Computed values

We ran vdW-DF-cx on La2CoIn8 (P4/mmm, No. 123) and found that its electronic density of states near the Fermi level (within about 0.4 eV) is 0.481 states/eV per atom.